Relaxed structures from a DFT study of interstitial H near the interface of pseudomorphic Si on Si0.75Ge0.25(001)

They can include metastable forms and reference structures, such as a clean host or a free molecule. Learned potentials proposed many of the starting structures, and made any amorphous part.

A periodic cell (Ge30HSi210, net moment 1 μB), relaxed in r2SCAN:
241
Lattice="12.287 0 0 0 12.287 0 0 0 32.6992" pbc="T T T"
Si 7.993 0.607 0.692
Si 11.675 1.871 0.698
Si 3.07 3.063 0.715
Si 6.748 4.329 0.695
Ge 10.446 5.527 0.721
Si 1.852 6.748 0.713
Si 5.526 8 0.71
Ge 9.21 9.221 0.719
Ge 0.639 10.406 0.695
Si 4.314 11.673 0.717
Ge 0.016 0.026 2.083
Si 3.697 1.228 2.074
Ge 7.381 2.467 2.078
Si 11.074 3.668 2.101
Si 2.433 4.897 2.057
Si 6.167 6.167 2.051
Si 9.844 7.378 2.115
Si 1.246 8.56 2.103
Si 4.907 9.83 2.082
Si 8.556 11.082 2.082
Si 5.523 1.815 3.446
Si 0.612 4.316 3.445
Ge 4.292 5.549 3.424
Si 7.988 6.774 3.424
Si 6.737 10.45 3.447
Si 1.884 0.616 3.452
Si 9.25 3.059 3.462
Si 11.691 7.97 3.462
Si 3.072 9.222 3.451
Ge 10.406 11.676 3.482
Si 6.147 0.004 4.816
Ge 1.224 2.458 4.844
Ge 8.614 4.924 4.829
Si 0.007 6.135 4.832
Si 3.648 7.388 4.817
Si 7.366 8.597 4.768
Si 11.077 9.801 4.805
Si 2.491 11.076 4.801
Si 9.813 1.256 4.869
Ge 4.917 3.661 4.852
Si 7.963 0.647 6.189
Si 11.644 1.843 6.236
Si 3.061 3.078 6.249
Si 6.771 4.292 6.229
Si 10.48 5.517 6.218
Si 1.841 6.746 6.191
Ge 5.533 7.958 6.172
Ge 9.222 9.166 6.17
Ge 0.627 10.463 6.189
Si 4.303 11.723 6.168
Si 1.221 8.578 7.54
Si 0 0.028 7.598
Si 3.69 1.237 7.576
Si 7.371 2.462 7.577
Si 11.06 3.685 7.595
Si 2.452 4.922 7.58
Si 6.138 6.109 7.581
Si 9.813 7.317 7.575
Ge 4.927 9.876 7.556
Ge 8.617 11.079 7.571
Si 1.85 0.635 8.936
Si 5.527 1.871 8.927
Si 9.21 3.06 8.944
Si 0.619 4.305 8.948
Si 4.301 5.495 8.935
Si 7.978 6.711 8.921
Ge 11.663 7.988 8.948
Ge 3.034 9.229 8.946
Si 6.773 10.451 8.947
Si 10.472 11.683 8.969
Ge 6.172 0.026 10.313
Si 9.821 1.224 10.305
Si 1.262 2.475 10.296
Si 4.91 3.679 10.319
Si 8.564 4.889 10.292
Si 0.024 6.132 10.322
Ge 3.691 7.336 10.344
Ge 7.381 8.582 10.312
Si 11.053 9.852 10.346
Si 2.399 11.087 10.31
Si 8.023 0.633 11.713
Ge 11.696 1.813 11.672
Si 3.071 3.082 11.686
Si 6.748 4.295 11.68
Ge 10.415 5.559 11.663
Si 1.824 6.735 11.719
Si 5.547 7.947 11.719
Si 9.22 9.243 11.704
Si 0.611 10.437 11.695
Ge 4.259 11.686 11.688
Si 7.386 2.474 13.043
Si 1.247 8.602 13.041
Si 3.642 1.251 13.064
Ge 11.055 3.691 13.092
Si 2.466 4.909 13.066
Si 6.149 6.12 13.073
Si 9.785 7.404 13.058
Ge 4.921 9.801 13.098
Si 8.605 11.071 13.069
Si 0.007 12.246 13.079
Si 1.841 0.577 14.424
Ge 5.523 1.845 14.432
Si 9.175 3.099 14.442
Si 0.648 4.296 14.429
Si 4.3 5.529 14.432
Si 7.975 6.764 14.435
Ge 11.658 8.018 14.418
Si 10.445 11.66 14.423
Si 3.044 9.19 14.458
Si 6.789 10.452 14.456
Ge 9.802 1.229 15.803
Ge 1.236 2.438 15.812
Si 4.914 3.715 15.814
Si 8.589 4.931 15.802
Ge 0.014 6.127 15.825
Si 3.687 7.362 15.803
Si 7.374 8.602 15.802
Si 11.042 9.86 15.821
Si 2.449 11.042 15.799
Si 6.134 12.262 15.819
Si 7.946 0.6 17.187
Si 11.658 1.842 17.195
Si 3.101 3.082 17.18
Si 6.757 4.31 17.161
Si 10.416 5.516 17.181
Si 1.875 6.762 17.193
Si 5.527 7.991 17.155
Si 9.208 9.214 17.166
Si 0.607 10.452 17.163
Si 4.285 11.659 17.161
Si 12.282 -0.001 18.528
Si 3.693 1.228 18.514
Si 7.359 2.46 18.521
Si 11.044 3.683 18.533
Si 2.466 4.912 18.534
Si 6.144 6.148 18.513
Si 9.823 7.373 18.524
Si 1.229 8.609 18.52
Si 4.9 9.822 18.524
Si 8.582 11.049 18.527
Si 1.846 0.625 19.863
Si 5.525 1.837 19.881
Si 9.202 3.068 19.879
Si 0.61 4.298 19.87
Si 4.313 5.526 19.873
Si 7.978 6.762 19.876
Si 11.671 7.987 19.87
Si 3.058 9.215 19.888
Si 6.743 10.436 19.88
Si 10.43 11.673 19.869
Si 9.819 1.226 21.229
Si 1.225 2.459 21.224
Si 4.914 3.682 21.229
Si 8.588 4.914 21.226
Si 12.269 6.133 21.218
Si 3.675 7.354 21.227
Si 7.351 8.596 21.237
Si 11.03 9.829 21.218
Si 2.439 11.073 21.225
Si 6.133 12.279 21.234
Si 7.98 0.609 22.582
Si 11.664 1.854 22.573
Si 3.071 3.061 22.577
Si 6.753 4.296 22.583
Si 10.432 5.529 22.575
Si 1.836 6.695 22.561
Si 5.51 7.981 22.591
Si 9.2 9.215 22.58
Si 0.569 10.495 22.556
Si 4.288 11.663 22.588
H 2.598 9.071 22.884
Si 1.352 8.645 23.844
Si 12.274 0.025 23.94
Si 3.689 1.224 23.932
Si 7.372 2.455 23.933
Si 11.055 3.693 23.93
Si 2.458 4.89 23.94
Si 6.147 6.142 23.934
Si 9.838 7.378 23.926
Si 8.607 11.062 23.936
Si 4.921 9.83 23.953
Si 1.844 0.619 25.284
Si 5.53 1.842 25.285
Si 9.216 3.071 25.284
Si 0.613 4.296 25.288
Si 4.303 5.528 25.285
Si 7.995 6.759 25.284
Si 11.689 7.994 25.266
Si 3.106 9.229 25.341
Si 6.771 10.448 25.287
Si 10.444 11.682 25.291
Si 6.148 0.002 26.639
Si 9.83 1.234 26.645
Si 1.23 2.458 26.642
Si 4.918 3.686 26.636
Si 8.604 4.914 26.635
Si 0.013 6.152 26.626
Si 7.384 8.602 26.634
Si 11.075 9.834 26.626
Si 3.697 7.363 26.653
Si 2.459 11.076 26.656
Si 7.986 0.618 27.992
Si 11.677 1.847 27.995
Si 3.077 3.075 27.99
Si 6.76 4.299 27.989
Si 10.45 5.533 27.98
Si 1.848 6.759 27.993
Si 5.544 7.983 27.989
Si 9.228 9.215 27.982
Si 0.618 10.449 27.994
Si 4.309 11.682 27.998
Si 0.006 0.004 29.344
Si 3.693 1.238 29.349
Si 7.372 2.458 29.346
Si 11.065 3.694 29.345
Si 2.463 4.917 29.342
Si 6.146 6.14 29.342
Si 9.834 7.371 29.334
Si 1.238 8.605 29.341
Si 4.924 9.827 29.334
Si 8.609 11.061 29.338
Si 1.85 0.617 30.697
Si 5.531 1.849 30.707
Si 9.216 3.073 30.693
Si 0.626 4.305 30.695
Si 4.302 5.533 30.7
Si 7.986 6.759 30.686
Si 11.677 7.983 30.681
Si 3.088 9.212 30.691
Si 6.762 10.446 30.688
Si 10.45 11.681 30.69
Si 1.235 2.461 32.049
Si 8.582 4.914 32.033
Si 0.024 6.155 32.04
Si 7.349 8.596 32.034
Si 11.059 9.827 32.015
Si 2.5 11.063 32.033
Si 6.149 12.285 32.05
Si 9.837 1.233 32.051
Si 4.907 3.692 32.059
Si 3.689 7.373 32.059

A periodic cell (Ge30HSi210, net moment 1 μB), relaxed in r2SCAN:
241
Lattice="12.287 0 0 0 12.287 0 0 0 32.6992" pbc="T T T"
Si 7.985 0.611 0.699
Si 11.668 1.878 0.704
Si 3.064 3.069 0.723
Si 6.743 4.336 0.704
Ge 10.438 5.532 0.723
Si 1.845 6.753 0.718
Si 5.519 8.005 0.717
Ge 9.204 9.225 0.724
Ge 0.632 10.412 0.7
Si 4.303 11.681 0.729
Ge 0.011 0.032 2.087
Si 3.689 1.234 2.083
Ge 7.376 2.471 2.084
Si 11.068 3.673 2.106
Si 2.428 4.903 2.062
Si 6.162 6.173 2.059
Si 9.84 7.382 2.119
Si 1.241 8.565 2.107
Si 4.901 9.835 2.088
Si 8.551 11.085 2.088
Si 0.608 4.318 3.45
Ge 4.288 5.551 3.429
Si 7.986 6.777 3.429
Si 1.878 0.619 3.459
Si 5.519 1.817 3.452
Si 9.247 3.061 3.466
Si 11.688 7.971 3.465
Si 3.068 9.223 3.456
Si 6.733 10.452 3.451
Ge 10.403 11.678 3.486
Si 6.145 0.005 4.819
Ge 1.22 2.46 4.849
Ge 8.612 4.925 4.833
Si 0.005 6.137 4.836
Si 3.646 7.389 4.822
Si 7.364 8.599 4.772
Si 11.075 9.802 4.808
Si 2.489 11.078 4.804
Si 9.811 1.257 4.872
Ge 4.914 3.662 4.856
Si 7.962 0.646 6.192
Si 11.642 1.842 6.239
Si 6.77 4.291 6.231
Si 10.479 5.515 6.221
Si 1.841 6.744 6.194
Ge 5.532 7.956 6.175
Ge 9.222 9.165 6.173
Ge 0.626 10.462 6.192
Si 4.302 11.721 6.17
Si 3.06 3.076 6.252
Si 1.222 8.576 7.542
Si 0.001 0.026 7.6
Si 3.692 1.234 7.577
Si 7.373 2.461 7.579
Si 11.061 3.683 7.597
Si 2.454 4.92 7.582
Si 6.139 6.106 7.583
Si 9.814 7.315 7.577
Ge 4.928 9.874 7.558
Ge 8.619 11.077 7.573
Si 1.853 0.63 8.937
Si 5.529 1.867 8.928
Si 9.213 3.055 8.945
Si 0.622 4.301 8.949
Si 4.304 5.491 8.937
Si 7.98 6.706 8.922
Ge 11.665 7.983 8.95
Ge 3.037 9.224 8.947
Si 6.775 10.446 8.948
Si 10.475 11.678 8.97
Ge 6.176 0.021 10.312
Si 9.826 1.218 10.304
Si 1.268 2.469 10.296
Si 4.915 3.674 10.32
Si 8.569 4.884 10.293
Si 0.028 6.127 10.322
Ge 3.695 7.331 10.345
Ge 7.384 8.576 10.312
Si 11.057 9.846 10.346
Si 2.404 11.082 10.31
Si 8.028 0.625 11.712
Ge 11.703 1.804 11.669
Si 3.077 3.075 11.686
Si 6.753 4.288 11.68
Ge 10.421 5.551 11.662
Si 1.829 6.727 11.719
Si 5.552 7.939 11.72
Si 9.225 9.235 11.702
Si 0.617 10.429 11.694
Ge 4.265 11.678 11.688
Si 7.395 2.466 13.041
Si 1.254 8.594 13.041
Si 3.65 1.242 13.063
Ge 11.066 3.681 13.088
Si 2.474 4.901 13.066
Si 6.155 6.111 13.073
Si 9.792 7.396 13.056
Ge 4.928 9.794 13.098
Si 8.61 11.06 13.064
Si 0.014 12.236 13.076
Si 1.849 0.566 14.421
Ge 5.533 1.834 14.429
Si 9.188 3.087 14.436
Si 0.657 4.285 14.427
Si 4.308 5.518 14.432
Si 7.984 6.754 14.431
Ge 11.665 8.007 14.415
Si 10.452 11.645 14.416
Si 3.053 9.181 14.457
Si 6.798 10.443 14.455
Ge 9.809 1.211 15.794
Ge 1.244 2.425 15.808
Si 4.925 3.702 15.812
Si 8.606 4.92 15.792
Ge 0.023 6.117 15.822
Si 3.698 7.352 15.801
Si 7.386 8.593 15.8
Si 11.051 9.848 15.818
Si 2.458 11.033 15.797
Si 6.145 12.253 15.819
Si 6.779 4.293 17.146
Si 7.959 0.587 17.188
Si 11.663 1.816 17.182
Si 3.109 3.065 17.177
Si 10.427 5.505 17.178
Si 1.886 6.749 17.187
Si 5.54 7.98 17.151
Si 9.22 9.204 17.166
Si 0.616 10.44 17.161
Si 4.295 11.65 17.158
Si 3.698 1.212 18.52
Si 7.372 2.451 18.517
Si 11.043 3.653 18.51
Si 2.474 4.897 18.525
Si 6.174 6.131 18.492
Si 9.838 7.363 18.523
Si 1.239 8.596 18.515
Si 4.916 9.815 18.518
Si 8.597 11.038 18.53
Si 0.001 12.269 18.529
Si 0.61 4.259 19.839
Si 4.343 5.499 19.842
Si 1.847 0.602 19.872
Si 5.537 1.829 19.875
Si 9.21 3.06 19.878
Si 7.994 6.754 19.874
Si 11.686 7.984 19.871
Si 3.071 9.208 19.875
Si 6.754 10.429 19.879
Si 10.442 11.661 19.879
Si 9.826 1.222 21.231
Si 1.23 2.444 21.224
Si 4.926 3.671 21.226
Si 8.604 4.911 21.227
Si 12.259 6.089 21.167
Si 3.75 7.344 21.166
Si 7.37 8.592 21.233
Si 11.055 9.82 21.233
Si 2.466 11.052 21.232
Si 6.15 12.275 21.229
Si 1.961 6.416 22.334
Si 7.986 0.611 22.585
Si 11.66 1.877 22.579
Si 3.09 3.018 22.572
Si 6.765 4.292 22.581
Si 10.443 5.541 22.585
Si 5.532 7.972 22.59
Si 9.208 9.224 22.586
Si 0.583 10.537 22.572
Si 4.311 11.655 22.581
H 1.537 7.683 23.263
Si 12.267 0.057 23.945
Si 3.698 1.198 23.937
Si 7.374 2.454 23.936
Si 11.049 3.708 23.936
Si 2.488 4.824 23.943
Si 6.149 6.133 23.935
Si 9.825 7.385 23.931
Si 4.916 9.82 23.931
Si 8.596 11.065 23.943
Si 1.108 8.953 24.19
Si 1.841 0.631 25.292
Si 5.53 1.845 25.287
Si 9.211 3.08 25.29
Si 0.608 4.312 25.285
Si 4.303 5.534 25.284
Si 7.987 6.763 25.289
Si 6.751 10.448 25.292
Si 10.435 11.689 25.297
Si 11.608 8.019 25.354
Si 3.102 9.277 25.351
Si 6.14 0.007 26.646
Si 9.824 1.243 26.65
Si 1.229 2.475 26.644
Si 4.913 3.691 26.638
Si 8.597 4.92 26.641
Si 0.002 6.155 26.644
Si 3.676 7.375 26.637
Si 7.367 8.608 26.643
Si 11.025 9.864 26.684
Si 2.463 11.106 26.68
Si 7.978 0.626 27.998
Si 11.673 1.857 27.997
Si 3.073 3.088 27.995
Si 6.752 4.308 27.994
Si 10.439 5.536 27.992
Si 1.84 6.773 27.997
Si 5.521 7.993 27.986
Si 9.186 9.238 28.022
Si 0.611 10.461 28.004
Si 4.306 11.708 28.023
Si 2.457 4.93 29.346
Si 6.131 6.151 29.342
Si 9.819 7.379 29.343
Si 4.913 9.837 29.341
Si 0.001 0.016 29.353
Si 3.688 1.26 29.367
Si 7.362 2.467 29.351
Si 11.056 3.698 29.353
Si 1.228 8.617 29.35
Si 8.581 11.081 29.367
Si 1.843 0.628 30.706
Si 5.526 1.863 30.721
Si 9.207 3.078 30.699
Si 0.619 4.314 30.699
Si 4.294 5.542 30.707
Si 7.972 6.766 30.69
Si 11.666 7.99 30.686
Si 3.079 9.221 30.698
Si 6.74 10.457 30.707
Si 10.442 11.691 30.698
Si 8.571 4.92 32.037
Si 0.016 6.162 32.044
Si 7.34 8.602 32.042
Si 11.052 9.834 32.02
Si 2.493 11.072 32.04
Si 6.134 0.009 32.065
Si 9.829 1.24 32.06
Si 1.228 2.471 32.056
Si 4.902 3.703 32.07
Si 3.682 7.382 32.065

A periodic cell (Ge30HSi210, charge +1), relaxed in r2SCAN:
241
Lattice="12.287 0 0 0 12.287 0 0 0 32.6992" pbc="T T T"
Si 7.988 0.598 0.701
Si 11.672 1.864 0.706
Si 3.068 3.055 0.723
Si 6.745 4.321 0.702
Ge 10.443 5.52 0.728
Si 1.848 6.742 0.72
Si 5.522 7.994 0.718
Ge 9.207 9.215 0.726
Ge 0.636 10.401 0.703
Si 4.311 11.668 0.725
Ge 0.015 0.021 2.09
Si 3.695 1.222 2.081
Ge 7.38 2.461 2.084
Si 11.073 3.662 2.107
Si 2.432 4.892 2.062
Si 6.164 6.161 2.056
Si 9.842 7.372 2.12
Si 1.244 8.555 2.108
Si 4.904 9.825 2.088
Si 8.553 11.075 2.09
Si 0.611 4.312 3.449
Ge 4.29 5.545 3.429
Si 7.986 6.77 3.427
Si 1.883 0.612 3.457
Si 5.521 1.811 3.451
Si 9.249 3.055 3.466
Si 11.689 7.966 3.465
Si 3.07 9.218 3.456
Si 6.734 10.445 3.452
Ge 10.404 11.672 3.487
Si 6.146 0.001 4.819
Ge 1.223 2.455 4.847
Ge 8.613 4.921 4.832
Si 0.006 6.132 4.834
Si 3.648 7.385 4.82
Si 7.365 8.593 4.771
Si 11.076 9.797 4.808
Si 2.49 11.073 4.804
Si 9.812 1.253 4.872
Ge 4.916 3.658 4.854
Si 7.962 0.646 6.19
Si 11.643 1.842 6.237
Si 6.77 4.291 6.229
Si 10.479 5.515 6.218
Si 1.84 6.744 6.192
Ge 5.532 7.956 6.173
Ge 9.221 9.165 6.171
Ge 0.626 10.462 6.19
Si 4.302 11.721 6.169
Si 3.06 3.076 6.25
Si 1.221 8.578 7.539
Si 0 0.028 7.598
Si 3.69 1.236 7.576
Si 7.372 2.462 7.577
Si 11.06 3.684 7.594
Si 2.453 4.922 7.579
Si 6.138 6.108 7.581
Si 9.814 7.316 7.574
Ge 4.928 9.875 7.556
Ge 8.618 11.078 7.57
Si 1.85 0.636 8.935
Si 5.527 1.872 8.925
Si 9.211 3.061 8.941
Si 0.619 4.307 8.945
Si 4.302 5.497 8.932
Si 7.979 6.712 8.919
Ge 11.663 7.99 8.946
Ge 3.035 9.23 8.944
Si 6.773 10.453 8.945
Si 10.472 11.684 8.967
Ge 6.174 0.028 10.309
Si 9.822 1.225 10.301
Si 1.263 2.477 10.292
Si 4.911 3.681 10.315
Si 8.566 4.891 10.288
Si 0.026 6.134 10.317
Ge 3.693 7.338 10.339
Ge 7.383 8.585 10.309
Si 11.055 9.854 10.343
Si 2.401 11.089 10.307
Si 8.023 0.637 11.709
Ge 11.696 1.817 11.667
Si 3.071 3.087 11.679
Si 6.749 4.299 11.674
Ge 10.416 5.563 11.656
Si 1.826 6.739 11.712
Si 5.549 7.95 11.713
Si 9.222 9.247 11.7
Si 0.612 10.441 11.69
Ge 4.261 11.69 11.683
Si 7.388 2.48 13.037
Si 1.25 8.607 13.034
Si 3.643 1.256 13.056
Ge 11.056 3.697 13.085
Si 2.469 4.915 13.058
Si 6.152 6.124 13.066
Si 9.787 7.408 13.051
Ge 4.924 9.806 13.09
Si 8.607 11.075 13.063
Si 0.009 12.251 13.073
Si 1.843 0.585 14.416
Ge 5.522 1.854 14.421
Si 9.176 3.108 14.435
Si 0.65 4.304 14.418
Si 4.303 5.537 14.422
Si 7.978 6.769 14.427
Ge 11.66 8.024 14.408
Si 3.048 9.196 14.449
Si 6.791 10.458 14.448
Si 10.447 11.668 14.416
Ge 9.805 1.239 15.794
Ge 1.24 2.449 15.801
Si 4.918 3.725 15.803
Si 8.589 4.939 15.797
Ge 0.016 6.134 15.814
Si 3.691 7.369 15.793
Si 7.378 8.607 15.792
Si 11.044 9.866 15.81
Si 2.454 11.049 15.788
Si 6.134 12.271 15.804
Si 5.532 7.996 17.144
Si 0.609 10.461 17.148
Si 4.29 11.667 17.148
Si 7.943 0.614 17.17
Si 11.66 1.858 17.183
Si 3.103 3.098 17.167
Si 6.756 4.321 17.156
Si 10.421 5.523 17.171
Si 1.879 6.768 17.179
Si 9.212 9.22 17.155
Si 12.281 0.01 18.507
Si 3.705 1.245 18.493
Si 7.361 2.47 18.511
Si 11.046 3.695 18.529
Si 2.467 4.925 18.528
Si 6.144 6.16 18.512
Si 9.826 7.377 18.513
Si 1.231 8.617 18.502
Si 4.912 9.831 18.509
Si 8.571 11.06 18.502
Si 1.846 0.66 19.83
Si 10.413 11.703 19.834
Si 5.529 1.848 19.872
Si 9.201 3.079 19.869
Si 0.613 4.316 19.865
Si 4.309 5.536 19.874
Si 7.985 6.766 19.869
Si 11.682 7.989 19.854
Si 3.067 9.215 19.861
Si 6.748 10.442 19.873
Si 6.144 0.002 21.223
Si 9.813 1.239 21.221
Si 1.229 2.475 21.219
Si 4.919 3.69 21.227
Si 8.591 4.921 21.222
Si 12.275 6.149 21.226
Si 3.699 7.381 21.227
Si 7.37 8.602 21.226
Si 10.992 9.838 21.163
Si 2.506 11.109 21.164
Si 0.509 10.76 22.343
Si 7.982 0.616 22.581
Si 11.654 1.891 22.56
Si 3.081 3.052 22.573
Si 6.759 4.298 22.582
Si 10.434 5.534 22.574
Si 1.873 6.676 22.558
Si 5.538 7.977 22.585
Si 9.205 9.224 22.59
Si 4.308 11.676 22.589
H 0.922 9.519 23.25
Si 3.695 1.225 23.937
Si 7.373 2.456 23.935
Si 11.048 3.707 23.939
Si 6.148 6.135 23.938
Si 9.823 7.368 23.927
Si 4.925 9.82 23.926
Si 8.592 11.065 23.936
Si 12.257 0.083 23.956
Si 2.474 4.867 23.952
Si 1.333 8.287 24.17
Si 1.855 0.614 25.288
Si 5.535 1.837 25.291
Si 9.213 3.065 25.29
Si 0.613 4.285 25.293
Si 4.313 5.513 25.294
Si 7.988 6.751 25.292
Si 3.137 9.206 25.349
Si 6.757 10.44 25.293
Si 10.432 11.667 25.291
Si 11.625 7.94 25.351
Si 9.83 1.226 26.65
Si 4.92 3.673 26.648
Si 8.599 4.904 26.646
Si 7.378 8.594 26.642
Si 6.143 12.282 26.644
Si 1.23 2.447 26.652
Si -0.001 6.101 26.683
Si 3.712 7.337 26.676
Si 11.065 9.834 26.654
Si 2.451 11.059 26.652
Si 7.984 0.606 27.997
Si 11.674 1.835 28.003
Si 3.077 3.065 27.998
Si 6.759 4.289 28.001
Si 10.431 5.503 28.017
Si 1.849 6.748 28.011
Si 5.551 7.973 28.011
Si 9.216 9.211 27.998
Si 0.619 10.438 28.007
Si 4.302 11.67 27.998
Si 9.827 7.362 29.348
Si 4.919 9.82 29.343
Si 3.687 1.225 29.354
Si 7.37 2.446 29.354
Si 11.057 3.669 29.369
Si 2.463 4.904 29.356
Si 6.146 6.126 29.358
Si 1.235 8.595 29.355
Si 8.602 11.055 29.352
Si 0.005 12.282 29.354
Si 1.847 0.609 30.706
Si 5.527 1.837 30.711
Si 9.208 3.055 30.71
Si 0.622 4.295 30.706
Si 4.3 5.523 30.712
Si 7.983 6.751 30.701
Si 11.672 7.974 30.691
Si 3.085 9.204 30.701
Si 6.755 10.44 30.698
Si 10.448 11.672 30.699
Si 8.579 4.903 32.043
Si 0.02 6.147 32.048
Si 7.345 8.589 32.044
Si 11.056 9.819 32.024
Si 2.497 11.056 32.042
Si 9.834 1.22 32.065
Si 1.233 2.452 32.059
Si 4.905 3.68 32.066
Si 3.686 7.366 32.068
Si 6.145 12.278 32.059
